r2SCAN run on a-InGaZnO4 (cooling rate 270 K/ps), Ga atom (with a share of the trapped electrons; neighbours O at 1.89, 1.90, 1.95 and 2.19 Å; nearest metal Zn at 2.60 Å; 3.64 Å from the defect) at an O vacancy holding one H (charge -1; as H on metal; the missing O was bonded to 2 In and 2 Zn; nearest metals Zn at 1.8 Å, In at 2.1 Å, Zn at 2.1 Å, In at 2.4 Å and Ga at 3.3 Å) (remark: such values missed their lab check; a learned potential made the glass; it may ionize in a larger cell; metals trap two of the electrons, and in HSE06 such forms are almost never as stable as charge +1) finished: quadrupole interaction constant C_Q of the ⁷¹Ga nucleus = 17.4 MHz, EFG tensor asymmetry = 0.55